Simulation summary

Task: estimate the r2SCAN on r2SCAN+rVV10 geometries result for intact adsorbed N2H4 on bare (111)-oriented copper surface (1.14 nm⁻² coverage).
Answer: work function after adsorption 3.28 eV

Task: estimate the r2SCAN on r2SCAN+rVV10 geometries result for intact adsorbed MeOH on bare (0001)-oriented ruthenium surface (0.99 nm⁻² coverage).
Answer: work function after adsorption 4.27 eV